{"compound": "Sn3Ge5", "space_group": "Pmm2", "system": "neutral Ge vacancy (site 3 of 3), 32-atom cell, Sn-rich", "method": "HSE06", "remark": "doubtful: it includes the strain energy of another functional's geometry", "defect formation energy [eV]": 1.70}